First-principles data

ωB97M-V//ωB97X-D3(BJ) run on gas-phase dissociation Se(NEt2)(OH) → Se(OH) + NEt2 (remark: not checked against measurements) finished: bond strength (BDE, 0 K) = 2.18 eV
PBEsol ΔSCF on r2SCAN+rVV10 geometries run on α-cristobalite SiO2 (101) with a trimethylsiloxy grafting density of 2.4 nm⁻² and a surface OH density of 2.4 nm⁻², C atom (in C5H5F3O2; bonded to O and 2 C, and to C of the surface) of reacted trifluoroacetylacetone (enol) (turned into C6H8F3O2 (with CH3 from the slab, on Si)), coverage 0.61 per nm² (remark: not checked against measurements; one of several forms of this termination; other products may be lower) finished: core-level C 1s binding-energy shift (relative to C bonded to O and 2 C in gaseous Htfac, 1.24, 1.41 and 1.54 Å from its heavy neighbours) = -1.54 eV
r2SCAN+rVV10 run on bare Cu(111), band of the bend of NH bonded to C and two Cu (the highest in wavenumber of 4 such; one mode per cell) at the reacting site after the step aniline → NHPh* + H* (aniline dissociates at a bond to H), 0.9 nm² cell (remark: not checked against measurements; the product may have lower forms) finished: I_IR per cell (E ⊥ surface) = 7.2 km/mol
PW6B95-D3(BJ)//ωB97X-D3(BJ) run on the gas-phase ligand exchange YCp3 + Al(CH3)3 → Y(CH3)Cp2 + Al(CH3)2Cp (remark: not checked against measurements) finished: ΔH_r(T = 298 K) = 122.7 kJ mol⁻¹
r2SCAN+rVV10 on rev-vdW-DF2 geometries run on clean rutile GeO2 (110) surface, ordered monolayer of the alcohol C8H18O (R-OH → RO* + H*, R = octyl, H* on a surface anion) (remark: not checked against measurements; sensitive to the slab's thickness; a small difference, which magnifies errors; at one density or more, protons moved, so the layer isn't quite the equation's product) finished: reaction energy per additional molecule as coverage goes from 2.80 to 3.74 nm⁻² (negative if favourable) = -2.0 eV, reaction energy per additional molecule as coverage goes from 3.74 to 4.20 nm⁻² (negative if favourable) = -0.9 eV
PBE0-D3(BJ)/SMD//B3LYP-D4 with no outer waters run on aqueous conversion of [Co(C6H8N3O2)(H2O)3]⁺ (octahedral, quartet, ligand bound by 1 amine N, 1 carboxyl O and 1 ring N, protonated at ring N) to [Co(C6H8N3O2)(H2O)4]⁺ (octahedral, quartet, ligand bound by 1 amine N and 1 ring N, protonated at ring N), balanced by liquid water; ligand, in any protonation state: L-histidinate (remark: not checked against measurements) finished: standard Gibbs energy difference (products − reactants) at 25 °C = 20.5 kJ mol⁻¹
r2SCAN+rVV10 run on clean Ir(111), band of the bend of CH bonded to two C and Ir (mixed with the C-C stretch of CH bonded to two C and Ir; the 4th highest in wavenumber of 5 such; 4 modes per cell) at the reacting site before the step C5H5* + H* → CpH (earlier: CpH dissociates at a bond to H), 1.0 nm² cell (remark: not checked against measurements) finished: I_IR per cell (E ⊥ surface) = 0.5 km/mol
RPBE on rescaled rev-vdW-DF2 geometries run on substitutional Nb at a top-layer Al site of the Al/Ru-terminated RuAl(110) surface (remark: the same calculation in rev-vdW-DF2 missed its lab check on pure metals) finished: ΔE_sub (Nb from Nb(s), Al to Al(s)) = 0.12 eV, seg. energy (ref. like site at depth 4.2 Å, negative favors this site) = 0.31 eV
DD-PBE0 + transition-state theory with r2SCAN prefactors run on interstitial H in amorphous In-Ga-O with an In/Ga atomic ratio of 1/1, 180-atom sample no. 2 (remark: a learned potential made the glass; the activation energy is too high, to judge by measurements) finished: log₁₀(D₀ / cm² s⁻¹) for charge state +1, 100–400 °C = -0.9
HSE06-D3(BJ)//r2SCAN+rVV10 with a CCSD(T) cluster correction run on β-Si3N4(0001) with respective NH2 and NH surface densities of 6.0 and 6.0 nm⁻², reaction N-Ti(NH2)(NMe2)2* + NH3 → N-Ti(NH2)2(NMe2)* + HNMe2 (co-reactant's ligand exchange; following N-H* + Ti(NMe2)4 → N-Ti(NMe2)3* + HNMe2 and then N-Ti(NMe2)3* + NH3 → N-Ti(NH2)(NMe2)2* + HNMe2; the grafted Ti is bonded to one NH of the surface), 1.50 nm² cell (remark: not checked against measurements) finished: reactant adsorption energy (negative if bound) = -0.33 eV, energy of reaction ΔE_r (reactants and products both separated) = 0.35 eV, ΔE_rxn from separated reactants to products still adsorbed on the surface = 0.27 eV, gaseous product desorption energy = 0.08 eV
DFT (r2SCAN) run on amorphous Ga-Zn oxide (Ga:Zn = 1:2), O atom (bonded to 4 Zn at 1.93 to 2.04 Å), defect-free, quenched sample 5 (remark: such values missed their lab check; a learned potential made the glass) finished: ¹⁷O quadrupolar coupling constant C_Q = 3.41 MHz, η (EFG) = 0.48
binary-encounter-Bethe (BEB) theory on G0W0 levels//ωB97X-D3(BJ) run on gaseous Zr(OMe), name: methoxozirconium (remark: not checked against measurements) finished: maximum total ionisation cross section by electron impact = 12.0 Å², E(σ_max) for electron-impact ionization = 58 eV